## CH3N(CH2)CHCN(CH3)CH3 on Co(0001)
rev-vdW-DF2 results
nearest-neighbour C_ads–Co_surf distance: 1.94 angstrom
nearest-neighbour N_ads–Co_surf distance: 1.98 angstrom
maximum C–N bond distance in the adsorbate: 1.48 angstrom
C–C bond length in the adsorbate: 1.42 angstrom